hcp-Ru STGB (11-21)[1-100] with Zr solute, one solute atom per 0.84 nm² / DFT-r2SCAN (remark: not checked against measurements; the host has moments that may be an artifact) / solute segregation energy at the fracture surface, lowest-energy site of both surfaces, relative to a substitutional site in bulk Ru (negative means attraction to the surface) -1.94 eV
interfacial In in the Ru(0001)/Ti-TiN(111) coincidence interface (Ti-terminated TiN), one solute atom per 1.01 nm², matched at 16:13 surface cells, rotated by 13.9°, TiN strained by 0.3% and 0.3% / DFT-r2SCAN (remark: not checked against measurements; an idealized interface, with no sites tried inside the TiN; the conductor would break within itself first) / ΔE_seg (free surface) for a solute moving from a bulk Ru substitutional site onto the TiN fracture surface, negative if bound -1.62 eV
Zr-doped Ru(0001)/bcc Ta(110) coincidence interface, one solute atom per 0.76 nm², matched at 6:5 surface cells, rotated by 19.5°, Ta strained by 0.2% and -1.8% / DFT-r2SCAN (remark: not checked against measurements; an idealized interface, with no sites tried inside the Ta; the conductor would break within itself first) / energy change on moving the solute from a substitutional site in bulk ruthenium to the tantalum fracture surface (negative if bound) 0.76 eV